{"formula": "geikielite (MgTiO3)", "sg": "R-3", "case": "Y substituting for Mg, 1 in 8", "xc": "HSE", "calculated max. energy gap near E_F [eV]": 3.714, "calculated ε(lowest unoccupied) − ε(highest occupied) [eV]": 1.670, "net spin magnetic moment per cell [Bohr magnetons]": 1, "maximum atom-resolved spin moment [Bohr magnetons]": 0.674, "experiment": "undoped MgTiO3 (geikielite, R-3): band gap = 3.7 eV"}
{"formula": "Sr2Pd5P2", "sg": "P4/mmm", "xc": "HSE", "electronic DOS in a window of about ±0.4 eV centered on the Fermi energy [states/eV per atom]": 0.285}